Calculated properties

At the HSE06 on r2SCAN geometries level, an In atom (neighbours O at 2.06, 2.07, 2.13, 2.16 and 2.24 Å; nearest metal Zn at 2.87 Å; 7.41 Å from the defect) at an O vacancy holding one H (charge 0; as H on metal; the missing O was bonded to 2 In and 2 Zn; nearest metals Zn at 1.7 Å, Zn at 1.7 Å, In at 2.7 Å, Ga at 3.0 Å and In at 3.2 Å) in amorphous phase of InGaZnO4 (270 K/ps quench) (remark: not checked against measurements; a learned potential made the glass; the structure isn't a minimum in HSE06; it may ionize in a larger cell; this method's Ga and In couplings were 30 to 70% too small in two measured radicals; the isotropic part lacks core polarization; this form is never the stable one in HSE06) shows an isotropic hyperfine constant A_iso of ¹¹⁵In of 89.0 MHz, a smallest-magnitude principal value of the ¹¹⁵In hyperfine tensor of 86.0 MHz, a ¹¹⁵In A-tensor principal value (middle by absolute value) of 86.0 MHz and a strongest principal hyperfine coupling to the indium-115 nucleus of 97.0 MHz. At the LAK on r2SCAN geometries level, an In atom (neighbours O at 2.12, 2.15, 2.17, 2.22, 2.39 and 2.54 Å; nearest metal Zn at 2.87 Å; 4.62 Å from the defect) at an O vacancy (charge +1; the missing O was bonded to 1 In and 2 Zn; nearest metals Zn at 2.0 Å, Zn at 2.3 Å, In at 2.3 Å, Ga at 3.3 Å and Ga at 3.5 Å) in amorphous In-Ga-Zn-O (In:Ga:Zn = 1:1:2) (remark: not checked against measurements; a learned potential made the glass; it may ionize in a larger cell; the isotropic part lacks core polarization; this form is never the stable one in HSE06) shows an isotropic hyperfine constant A_iso of ¹¹⁵In of 179 MHz, a smallest-magnitude principal value of the ¹¹⁵In hyperfine tensor of 176 MHz, a ¹¹⁵In A-tensor principal value (middle by absolute value) of 177 MHz and a strongest principal hyperfine coupling to the indium-115 nucleus of 182 MHz. According to HSE06 on r2SCAN geometries, an In atom (neighbours O at 2.06, 2.13, 2.16, 2.19 and 2.22 Å; nearest metal In at 3.22 Å; 2.58 Å from the defect) at an O vacancy holding one H (charge 0; as H on metal; the missing O was bonded to 4 In; nearest metals In at 2.1 Å, In at 2.1 Å, In at 2.6 Å, In at 2.6 Å and In at 2.9 Å) in amorphous In-Ga-Zn-O (In:Ga:Zn = 3:1:1) (remark: not checked against measurements; a learned potential made the glass; it may ionize in a larger cell; this method's Ga and In couplings were 30 to 70% too small in two measured radicals; the isotropic part lacks core polarization; this form is never the stable one in HSE06) has an isotropic hyperfine constant A_iso of ¹¹⁵In of 296 MHz, a smallest-magnitude principal value of the ¹¹⁵In hyperfine tensor of 280 MHz, a ¹¹⁵In A-tensor principal value (middle by absolute value) of 282 MHz and a strongest principal hyperfine coupling to the indium-115 nucleus of 326 MHz. At the DFT-r2SCAN level, an In atom (neighbours O at 2.05, 2.09, 2.12, 2.18 and 2.19 Å; nearest metal Ga at 3.12 Å; 4.66 Å from the defect) at an O vacancy (charge +1; the missing O was bonded to 3 Ga; nearest metals Ga at 1.8 Å, Ga at 2.5 Å, Ga at 2.7 Å, In at 3.0 Å and Ga at 3.3 Å) in amorphous InGaO_x (In/Ga = 1/1) (remark: not checked against measurements; a learned potential made the glass; it may ionize in a larger cell; this method's Ga and In couplings were 30 to 70% too small in two measured radicals; the isotropic part lacks core polarization; this form is never the stable one in HSE06) shows an isotropic hyperfine constant A_iso of ¹¹⁵In of 190 MHz, a smallest-magnitude principal value of the ¹¹⁵In hyperfine tensor of 187 MHz, a ¹¹⁵In A-tensor principal value (middle by absolute value) of 187 MHz and a strongest principal hyperfine coupling to the indium-115 nucleus of 196 MHz. At the DFT-r2SCAN level, an In atom (neighbours O at 2.12, 2.12, 2.21 and 2.24 Å; nearest metal In at 3.13 Å; 2.05 Å from the defect) at an O vacancy (charge +1; the missing O was bonded to 3 In; nearest metals In at 1.9 Å, In at 2.1 Å, In at 2.7 Å, Zn at 3.0 Å and Zn at 3.3 Å) in amorphous In-Zn oxide (In:Zn = 1:1) (remark: not checked against measurements; a learned potential made the glass; this method's Ga and In couplings were 30 to 70% too small in two measured radicals; the isotropic part lacks core polarization; this form is never the stable one in HSE06) shows an isotropic hyperfine constant A_iso of ¹¹⁵In of 1211 MHz, a smallest-magnitude principal value of the ¹¹⁵In hyperfine tensor of 1151 MHz, a ¹¹⁵In A-tensor principal value (middle by absolute value) of 1154 MHz and a strongest principal hyperfine coupling to the indium-115 nucleus of 1329 MHz. According to DFT-r2SCAN, an In atom (neighbours O at 2.05, 2.11, 2.14, 2.23 and 2.26 Å; nearest metal In at 3.14 Å; 2.35 Å from the defect) at an O vacancy (charge +1; the missing O was bonded to 4 In; nearest metals In at 2.2 Å, In at 2.2 Å, In at 2.3 Å, In at 2.7 Å and In at 3.8 Å) in amorphous In-Ga-Zn-O (In:Ga:Zn = 4:1:1) (remark: not checked against measurements; a learned potential made the glass; it may ionize in a larger cell; this method's Ga and In couplings were 30 to 70% too small in two measured radicals; the isotropic part lacks core polarization; this form is never the stable one in HSE06) has an isotropic hyperfine constant A_iso of ¹¹⁵In of 365 MHz, a smallest-magnitude principal value of the ¹¹⁵In hyperfine tensor of 354 MHz, a ¹¹⁵In A-tensor principal value (middle by absolute value) of 355 MHz and a strongest principal hyperfine coupling to the indium-115 nucleus of 387 MHz. At the DFT-r2SCAN level, an In atom (neighbours O at 2.10, 2.10, 2.12, 2.13, 2.37 and 2.52 Å; nearest metal In at 3.05 Å; 4.2 Å from the defect) at an O vacancy (charge +1; the missing O was bonded to 2 In and 2 Zn; nearest metals In at 1.8 Å, Zn at 2.0 Å, In at 2.6 Å, Zn at 3.0 Å and Zn at 3.0 Å) in amorphous InZnO_x (In/Zn = 1/2) (remark: not checked against measurements; a learned potential made the glass; this method's Ga and In couplings were 30 to 70% too small in two measured radicals; the isotropic part lacks core polarization; this form is never the stable one in HSE06) shows an isotropic hyperfine constant A_iso of ¹¹⁵In of 18.5 MHz, a smallest-magnitude principal value of the ¹¹⁵In hyperfine tensor of 17.3 MHz, a ¹¹⁵In A-tensor principal value (middle by absolute value) of 17.8 MHz and a strongest principal hyperfine coupling to the indium-115 nucleus of 20.5 MHz. At the HSE06 on r2SCAN geometries level, an In atom (neighbours O at 2.10, 2.10, 2.11, 2.17 and 2.32 Å; nearest metal Zn at 3.08 Å; 5.3 Å from the defect) at an O vacancy (charge +1; the missing O was bonded to 3 In; nearest metals In at 2.1 Å, In at 2.2 Å, In at 2.6 Å, In at 3.3 Å and Zn at 3.5 Å) in amorphous In-Ga-Zn-O (In:Ga:Zn = 2:1:2) (remark: not checked against measurements; a learned potential made the glass; this method's Ga and In couplings were 30 to 70% too small in two measured radicals; the isotropic part lacks core polarization; this form is never the stable one in HSE06) shows an isotropic hyperfine constant A_iso of ¹¹⁵In of 55.7 MHz, a smallest-magnitude principal value of the ¹¹⁵In hyperfine tensor of 54.7 MHz, a ¹¹⁵In A-tensor principal value (middle by absolute value) of 54.9 MHz and a strongest principal hyperfine coupling to the indium-115 nucleus of 57.5 MHz. At the HSE06 on r2SCAN geometries level, an In atom (neighbours O at 2.09, 2.11, 2.15, 2.17 and 2.34 Å; nearest metal Ga at 3.04 Å; 4.82 Å from the defect) at an O vacancy (charge +1; the missing O was bonded to 1 In, 1 Ga and 1 Zn; nearest metals Ga at 2.0 Å, Zn at 2.0 Å, In at 2.9 Å, Ga at 3.1 Å and Ga at 3.2 Å) in amorphous In-Ga-Zn oxide (In:Ga:Zn = 1:2:1) (remark: not checked against measurements; a learned potential made the glass; this method's Ga and In couplings were 30 to 70% too small in two measured radicals; the isotropic part lacks core polarization; this form is never the stable one in HSE06) shows an isotropic hyperfine constant A_iso of ¹¹⁵In of 101 MHz, a smallest-magnitude principal value of the ¹¹⁵In hyperfine tensor of 99.0 MHz, a ¹¹⁵In A-tensor principal value (middle by absolute value) of 100 MHz and a strongest principal hyperfine coupling to the indium-115 nucleus of 103 MHz. At the DFT-r2SCAN level, an In atom (neighbours O at 2.14, 2.16, 2.16, 2.17 and 2.27 Å; nearest metal Zn at 3.00 Å; 3.46 Å from the defect) at interstitial H (charge 0; as H on metal; nearest metals Zn at 1.8 Å, Zn at 1.8 Å, In at 2.1 Å, Zn at 2.9 Å and In at 3.5 Å) in amorphous In-Ga-Zn-O (In:Ga:Zn = 5:1:6) (remark: a learned potential made the glass; the structure isn't a minimum in HSE06; this method's Ga and In couplings were 30 to 70% too small in two measured radicals; the isotropic part lacks core polarization; this form is never the stable one in HSE06) shows an isotropic hyperfine constant A_iso of ¹¹⁵In of -44.4 MHz, a smallest-magnitude principal value of the ¹¹⁵In hyperfine tensor of -44.0 MHz, a ¹¹⁵In A-tensor principal value (middle by absolute value) of -44.3 MHz and a strongest principal hyperfine coupling to the indium-115 nucleus of -44.8 MHz. At the DFT-r2SCAN level, an In atom (neighbours O at 2.06, 2.10, 2.10, 2.12 and 2.27 Å; nearest metal Zn at 2.99 Å; 5.24 Å from the defect) at an O vacancy (charge +1; the missing O was bonded to 2 Ga and 1 Zn; nearest metals Ga at 1.8 Å, Zn at 2.1 Å, Ga at 2.2 Å, Zn at 2.8 Å and Ga at 3.2 Å) in amorphous In-Ga-Zn-O (In:Ga:Zn = 2:3:1) (remark: not checked against measurements; a learned potential made the glass; it may ionize in a larger cell; this method's Ga and In couplings were 30 to 70% too small in two measured radicals; the isotropic part lacks core polarization; this form is never the stable one in HSE06) shows an isotropic hyperfine constant A_iso of ¹¹⁵In of 167 MHz, a smallest-magnitude principal value of the ¹¹⁵In hyperfine tensor of 163 MHz, a ¹¹⁵In A-tensor principal value (middle by absolute value) of 163 MHz and a strongest principal hyperfine coupling to the indium-115 nucleus of 176 MHz. According to HSE06 on r2SCAN geometries, an In atom (neighbours O at 2.02, 2.08, 2.15, 2.16 and 2.24 Å; nearest metal Ga at 3.35 Å; 3.83 Å from the defect) at an O vacancy (charge +1; the missing O was bonded to 1 In and 2 Ga; nearest metals Ga at 1.5 Å, Ga at 2.1 Å, In at 2.2 Å, Ga at 3.4 Å and Ga at 3.4 Å) in amorphous InGaO_x (In/Ga = 1/2) (remark: not checked against measurements; a learned potential made the glass; this method's Ga and In couplings were 30 to 70% too small in two measured radicals; the isotropic part lacks core polarization; this form is never the stable one in HSE06) has an isotropic hyperfine constant A_iso of ¹¹⁵In of -9.7 MHz, a smallest-magnitude principal value of the ¹¹⁵In hyperfine tensor of -9.4 MHz, a ¹¹⁵In A-tensor principal value (middle by absolute value) of -9.7 MHz and a strongest principal hyperfine coupling to the indium-115 nucleus of -9.9 MHz. According to HSE06 on r2SCAN geometries, an In atom (neighbours O at 2.10, 2.11, 2.12, 2.18 and 2.19 Å; nearest metal In at 3.07 Å; 4.87 Å from the defect) at an O vacancy (charge +1; the missing O was bonded to 2 In and 2 Zn; nearest metals In at 2.1 Å, Zn at 2.2 Å, In at 2.3 Å, Zn at 2.5 Å and Zn at 3.5 Å) in amorphous In-Ga-Zn-O (In:Ga:Zn = 2:1:1) (remark: not checked against measurements; a learned potential made the glass; it may ionize in a larger cell; this method's Ga and In couplings were 30 to 70% too small in two measured radicals; the isotropic part lacks core polarization; this form is never the stable one in HSE06) has an isotropic hyperfine constant A_iso of ¹¹⁵In of 66.9 MHz, a smallest-magnitude principal value of the ¹¹⁵In hyperfine tensor of 65.3 MHz, a ¹¹⁵In A-tensor principal value (middle by absolute value) of 65.5 MHz and a strongest principal hyperfine coupling to the indium-115 nucleus of 70.0 MHz.